Simulation summary

dissociation of adsorbed H2O into adsorbed OH and H on O-covered, Si-terminated tetragonal MoSi2(112) (12.1 O nm⁻²), 1.24 nm² cell; rev-vdW-DF2 (remark: this method missed its lab check on clean surfaces' barriers; the surface itself rearranges; the layer rearranges into a higher form than its reference, and a lower one may exist; the layer has a lower arrangement that the search missed; may include a further rebuilding of the surface); reverse barrier referenced to the products adsorbed separately 1.55 eV